DFT results

formula  symmetry  case  functional  e²qQ/h of ²⁷Al [MHz]  integrated spin magnetization in the atom's Voronoi volume [electrons]
wurtzite AlN  P63mc  O on N's site next to Si on Al's site, charge -1, spin 1/2, about Cs symmetry, nucleus: Al with 4 N at 1.88 to 1.90 Å, 3.26 Å from the atom with the most spin, mean of 2 alike  DD-PBE0 on HSE06 geometries  2.22  0.011
alpha-aluminium oxide  R-3c, No. 167  Be substituting for Al (BeAl), charge +2, spin 3/2, about C3 symmetry, nucleus: Al with 6 O at 1.83 to 2.00 Å, 1.9 Å from the atom with the most spin, mean of 3 alike  DD-PBE0 on HSE06 geometries  -2.78  -0.009